{"compound": "NH4MnAs3S6", "space_group": "#146", "method": "r2SCAN", "electron mass (in the ab plane) [m_e]": 2.3, "electron mass (along c) [m_e]": 0.98}
{"compound": "PbNb5Se8", "space_group": "#12", "method": "r2SCAN", "net magnetic moment [μB/atom]": 0.02}
{"compound": "C36H38", "space_group": "#2", "method": "r2SCAN+rVV10", "mean electron effective mass [m_e]": 7.90}
{"compound": "ScTi2P", "space_group": "Cmcm", "method": "r2SCAN", "mean interband ε2 from 800 to 2500 nm": 33}
{"compound": "BaAcTcN4", "space_group": "#11", "method": "r2SCAN", "formation energy [eV/atom]": -0.96}
{"compound": "SrAgBi2", "space_group": "#129", "method": "r2SCAN+rVV10", "mean Bader charge (Sr) [e]": 1.36, "mean Bader charge (Ag) [e]": -0.29, "mean Bader charge (Bi) [e]": -0.53}
{"compound": "PdIn8Sn2", "space_group": "C2/m", "method": "r2SCAN", "elastic constant (C44) [GPa]": 7.8, "elastic constant (C55) [GPa]": 11.9, "elastic constant (C66) [GPa]": 13.5, "elastic constant (C15) [GPa]": 5.7, "elastic constant (C25) [GPa]": 2.6, "elastic constant (C35) [GPa]": -1.9}
{"compound": "BaPt2Sn2", "space_group": "#11", "method": "r2SCAN", "shear modulus [GPa]": 26.3, "Young's modulus [GPa]": 71.9, "Poisson ratio": 0.36, "density [g/cm³]": 10.5, "hydrostatic bulk modulus [GPa]": 88.4, "universal anisotropy index": 0.84}
{"compound": "TiCu4ZnGa2", "space_group": "#123", "method": "r2SCAN", "mean Bader basin volume (Ti) [Å³]": 10.3, "mean Bader basin volume (Cu) [Å³]": 13.4, "mean Bader basin volume (Zn) [Å³]": 11.9, "mean Bader basin volume (Ga) [Å³]": 14.5}
{"compound": "Mg2RhSi", "space_group": "#194", "method": "r2SCAN", "permittivity at 633 nm (ε1)": 2.3, "permittivity at 633 nm (ε2)": 14}
{"compound": "BaMg4Au2", "space_group": "#136", "method": "r2SCAN", "field gradient Vzz (Ba) [×10²¹ V/m²]": -3.45, "field gradient's asymmetry (Ba)": 0.15, "quadrupole coupling size (Ba) [MHz]": 19.7, "highest NQR line (Ba) [MHz]": 9.87, "field gradient Vzz (Mg) [×10²¹ V/m²]": 1.05, "field gradient's asymmetry (Mg)": 0.71}
{"compound": "EuGa2O(BO3)2", "space_group": "C2", "method": "r2SCAN", "nearest neighbours (B–O) [Å]": 1.37, "nearest neighbours (Ga–O) [Å]": 1.76, "nearest neighbours (Eu–O) [Å]": 2.52}